First-principles data

HSE06 on r2SCAN geometries gives hexagonal Al1 N1 in No. 186 (B4 structure, fully relaxed (pure) shear in the (0001)[2-1-10] system) (remark: the same calculation in r2SCAN missed its lab check) an ideal shear strength (estimated at r2SCAN's peak strain) of 20.0 GPa. r2SCAN meta-GGA gives hexagonal O1 Zn1 in No. 186 (B4 structure, fully relaxed (pure) shear in the (10-11)[-12-10] system) (remark: this method missed its lab check) an ideal shear strength (first peak of the true stress) of 7.99 GPa and a ratio of the ideal strength to the shear modulus of 0.197. RPBE predicts that cubic Al1 Ni1 in No. 221 (shear plane (123), shear direction [11-1], remaining stresses zero) (remark: the same calculation in r2SCAN missed its lab check) has an ideal shear strength (first peak of the true stress) of 10.1 GPa. RPBE predicts that ZrB2 in P6/mmm (AlB2-type structure, in shear on (11-20) along [0001], other stresses relaxed) (remark: the same calculation in r2SCAN missed its lab check; in r2SCAN an instability sets in before the peak) has an ideal shear strength (first peak of the true stress) of 45.6 GPa. GGA-PBEsol gives GaAs in F-43m (in shear on (110) along [001], other stresses relaxed) (remark: the same calculation in r2SCAN missed its lab check; the crystal gives way abruptly) an ideal shear strength (first peak of the true stress) of 12.4 GPa. RPBE gives cubic Ir in No. 225 (sheared along [11-2] on the (111) plane with hydrostatic pressure held at 4 GPa, remaining stresses relaxed, stress and strain referenced to the hydrostatically compressed crystal) (remark: not checked against measurements; in r2SCAN an instability sets in before the peak) an ideal shear strength (first peak of the true stress) of 18.6 GPa and an engineering shear strain at the peak stress of 15.1 %. RPBE gives an ordered alloy formed by replacing 1 out of every 8 Si atoms with As in Si in No. 227 (P-43m Si7As cell, zero net charge, (111)[11-2] shear deformation with all other strains free to relax) (remark: not checked against measurements; another distortion may set in much earlier; earlier instabilities weren't tested) an ideal shear strength (first peak of the true stress) of 6.34 GPa, an engineering shear strain at the peak stress of 35 % and a change in the ideal shear strength from the pure host's of -18.8 %. GGA-PBEsol gives cubic Al in No. 225 (shear plane (111), shear direction [11-2], remaining stresses zero) (remark: the same calculation in r2SCAN missed its lab check; in r2SCAN an instability sets in before the peak) an ideal shear strength (first peak of the true stress) of 3.36 GPa. RPBE predicts that cubic Co1 Si2 in No. 225 (cubic fluorite, shear plane (001), shear direction [100], all other σij = 0) (remark: the same calculation in r2SCAN missed its lab check; in r2SCAN an instability sets in before the peak) has an ideal shear strength (first peak of the true stress) of 10.8 GPa. RPBE gives cubic Pt in No. 225 (shear plane (111), shear direction [11-2], remaining stresses zero) (remark: the same calculation in r2SCAN missed its lab check; so low a stress is rough, and there may be a later peak; sensitive to the electronic smearing) an ideal shear strength (first peak of the true stress) of 1.22 GPa. r2SCAN meta-GGA predicts that hexagonal N1 Ta1 in No. 187 (WC structure, sheared on (0001) along [1-100] with a constant superimposed hydrostatic tensile stress of 2 GPa, otherwise relaxed, stress and strain measured from the prestressed state) (remark: not checked against measurements) has an ideal shear strength (first peak of the true stress) of 28.2 GPa and an engineering shear strain at the peak stress of 15.8 %. GGA-PBEsol gives hexagonal C1 W1 in No. 187 (WC-type, (10-10)[-12-10] shear, other stress components relaxed) (remark: the same calculation in r2SCAN missed its lab check) an ideal shear strength (first peak of the true stress) of 42.6 GPa. HSE06 on r2SCAN geometries predicts that SiO2 in P3121 (α-quartz structure, in shear on (01-11) along [2-1-10], other stresses relaxed) (remark: the same calculation in r2SCAN missed its lab check; the indices depend on the axes' setting, which may be turned 180° about c from the usual one) has an ideal shear strength (estimated at r2SCAN's peak strain) of 14.4 GPa. r2SCAN meta-GGA predicts that C in Fd-3m (under a constant hydrostatic pressure of 4 GPa, in shear on (111) along [11-2], other stresses relaxed, stress and strain counted from the hydrostatic state) (remark: not checked against measurements) has an ideal shear strength (first peak of the true stress) of 98.7 GPa and an engineering shear strain at the peak stress of 31.5 %. GGA-PBEsol predicts that Ge in Fd-3m (in shear on (111) along [11-2], other stresses relaxed) (remark: the same calculation in r2SCAN missed its lab check) has an ideal shear strength (first peak of the true stress) of 4.74 GPa. HSE06 on r2SCAN geometries gives La2O3 in P-3m1 (A-type structure, in shear on (10-11) along [-12-10], other stresses relaxed) (remark: the same calculation in r2SCAN missed its lab check; the indices depend on the axes' setting, which may be turned 180° about c from the usual one) an ideal shear strength (estimated at r2SCAN's peak strain) of 4.44 GPa. HSE06 on r2SCAN geometries predicts that BAs in F-43m (in shear on (111) along [-1-12], other stresses relaxed) (remark: the same calculation in r2SCAN missed its lab check; a rough estimate, from a coarse k-mesh) has an ideal shear strength (estimated at r2SCAN's peak strain) of 33.4 GPa. GGA-PBEsol predicts that Rh in Fm-3m (in shear on (110) along [001], other stresses relaxed) (remark: the same calculation in r2SCAN missed its lab check; in r2SCAN an instability sets in before the peak) has an ideal shear strength (first peak of the true stress) of 36.1 GPa. r2SCAN meta-GGA predicts that cubic Mo in No. 229 (sheared along [-1-11] on the (112) plane with hydrostatic pressure held at 4 GPa, remaining stresses relaxed, stress and strain referenced to the hydrostatically compressed crystal) (remark: not checked against measurements) has an ideal shear strength (first peak of the true stress) of 17.1 GPa and an engineering shear strain at the peak stress of 17.5 %.